sodium copper phosphide (NaCuP) in P6$_3$/mmc
functional: r2SCAN meta-GGA
remark: the magnetic order is undecided
net spin moment: 0.07 μB per atom

AcTeBr in Pmmn
functional: r2SCAN meta-GGA
net spin moment: 0.00 μB per atom

YBC in C2/m
functional: r2SCAN meta-GGA
density ρ: 4.37 g/cc
density of states at the Fermi level: 0.21 per eV per atom

indium tantalum sulfide (InTaS$_2$) in P$\bar{6}$m2
functional: r²SCAN+rVV10, for the best-conducting or the mean polarisation
remark: above a zero of ε1 at 1.84 eV that is too damped to count
lowest plasmon energy for the electric field along the most conductive direction or averaged over directions: 19.89 eV